{"compound": "pristine Ru(0001)", "system": "Si atom (bonded to 3 Ru of the surface) of the adsorbed product of the step SiH2Cl* → SiH2* + Cl* (earlier: SiH2Cl2 dissociates at its bond to Cl), coverage = 0.99/nm2", "method": "RPBE ΔSCF on r2SCAN+rVV10 geometries", "remark": "not checked against measurements; two H had left the Si atom beforehand, which the equation doesn't show; the product may have lower forms", "chemical shift of the silicon 2p3/2 binding energy relative to Si with 2 H and 2 Cl neighbours in SiH2Cl2 vapour, with the surface's pre-adsorption work function added [eV]": -5.35}
{"compound": "hydroxylated β-Ga2O3(010) surface with 5.8 terminal and 5.8 bridging OH groups per nm²", "system": "Ga atom (in C2H6Ga; bonded to 2 C, and to 2 O of the surface) of the adsorbed product of the step O-H* + GaMe3 → O-GaMe2* + CH4, coverage = 0.73/nm2", "method": "PBEsol ΔSCF on r2SCAN+rVV10 geometries", "remark": "its lab check passed, but had no case like this; the product may have lower forms", "ΔBE(Ga 2p3/2) vs. the substrate peak [eV]": -0.20}